LaCo4B4 (P42/n): theory against experiment

Lattice constant a: calculated: GGA-PBE 7.115 Å; r²SCAN 7.09 Å | lab: 7.151 Å (298 K)
Lattice constant c: calculated: r²SCAN 3.765 Å; GGA-PBE 3.797 Å | lab: 3.811 Å (298 K)